r2SCAN on HSE06 geometries gives a nitrogen–indium defect pair (N_Ge–In_Ge) in α-Ge (at the measured lattice, charge -1, spin 1/2, about C3v symmetry, nucleus: Ge with 4 Ge at 2.45 to 2.46 Å, 9.72 Å from the atom with the most spin, mean of 3 alike) (remark: the cell is far too small for this state; sensitive to the k-mesh; rough, as it's sensitive to the k-mesh; the isotropic part lacks core polarization) an isotropic component of the germanium-73 hyperfine tensor of -7.38 MHz and a b(⁷³Ge) (hyperfine tensor with A∥ = a + 2b) of -0.16 MHz.